DFT results

- ZrHfY4Si2O14 (Cm): LDA crystallographic density D_x 4.867 g/cm3, ⟨d_NN⟩ 1.843 Å, lattice parameter a 11.21 Å, lattice parameter b 9.052 Å, cell length c 6.763 Å, conventional unit cell angle β 115.8 °